Calculated properties

Ru substituting for W in scheelite-type BaWO4 (space group I41/a) (1 in 4) was studied in vdW-DF2 (remark: doubtful: it includes the strain energy of another functional's geometry), where its substitution energy equals 6.16 eV.
Within DFT-PBEsol, Br substituting for P in La4GePTe2 (space group P2/m) (1 in 4) is found to have a substitution energy of -0.16 eV.
Within r2SCAN+D3(BJ)-ATM, a Hf-for-Sn substitution (Hf(Sn)) in NiAs-type PtSn (1 out of 16) is found to have a substitution energy of -0.90 eV.
Within DFT (LDA), a Re-for-Ti substitution (Re(Ti)) in Cr3Si-type PtTi3 (1 out of 24) (remark: doubtful: it includes the strain energy of another functional's geometry) is found to have a substitution energy of -0.22 eV.
Within DFT-HSE06, Mo substituting for W (3-fold site) in Nb2WAlC2 (space group P3m1) (1 in 8) (remark: doubtful: the cells may differ in a second way, such as a distortion that only some of them made, so their differences needn't come from the stated change) is found to have a substitution energy of -0.45 eV.
A Pb-for-Sn substitution (Pb(Sn)) in L12 Ni3Sn (space group Pm-3m, #221) (1 out of 8) was studied in LAK (remark: doubtful: it includes the strain energy of another functional's geometry), where its substitution energy equals 1.35 eV.
Within DFT-HSE06, a Si-for-As substitution (Si(As)) in AsCuO4Tl2 (space group P2_1, #4) (1 out of 4) is found to have a substitution energy of -3.86 eV.
A Mo-for-Y substitution (Mo(Y)) in pyrochlore O7V2Y2 (1 out of 8) was studied in DFT-HSE06 (remark: doubtful: it includes the strain energy of another functional's geometry), where its substitution energy equals 6.57 eV.
Ag substituting for Pd (next to 2 Mn, 2 Ni and 8 Pd) in MnPd6Ni (space group P4/mmm) (1 in 24) was studied in DFT-PBEsol, where its substitution energy equals 0.27 eV.
A Hf-for-In substitution (Hf(In)) (site 2 of 3) in AsIn3Se4Zn (space group P1, #1) (1 out of 12) was studied in SevenNet-0 (machine-learned potential), where its substitution energy equals -1.03 eV.
A Pb-for-Si substitution (Pb(Si)) (4-fold site) in AlCa2Ni4Si3 (space group C222, #21) (1 out of 9) was studied in DFT (LDA) (remark: doubtful: it includes the strain energy of another functional's geometry), where its substitution energy equals 1.88 eV.
Cl substituting for Se in BaAg2SiSe2Te2 (space group C2) (1 in 8) was studied in MACE-MPA-0+D3(BJ) (machine-learned potential), where its substitution energy equals -0.44 eV.
Within SevenNet-l3i5 (machine-learned potential), a vanadium-for-Ge substitution (site 2 of 2) in alpha-Ge3N4 (1 out of 12) is found to have a substitution energy of -0.82 eV.
A Cl-for-S substitution (Cl(S)) (next to 1 Sb) in Ba3Cu2Rb2S10Sb2 (space group P-1, #2) (1 out of 20) was studied in DFT-PBEsol, where its substitution energy equals -0.74 eV.
Within DFT-HSE06, a Re-for-Ta substitution (Re(Ta)) in M'-type GdO4Ta (1 out of 4) is found to have a substitution energy of 5.89 eV.
P substituting for N in a sheet of HfNAt (1 in 8) was studied in DFT-HSE06 (remark: doubtful: it includes the strain energy of another functional's geometry), where its substitution energy equals 3.28 eV.